Calculations on the Wulff shape of non-polar orthorhombic (Pbcn) HfO2 (with water at a chemical potential of -1.5 eV from a free molecule's energy at 0 K, built from the faces (001), (010), (011), (100), (101), (110), (111)) with r²SCAN+rVV10 (remark: not checked against measurements) yield an area share of the (110) faces of 28 %, an area share of the (111) faces of 57 %, an area share of the (100) faces of 2 %, an area share of the (001) faces of 9 %, an area share of the (010) faces of 4 % and an area share of the (011) faces of 0.0 %.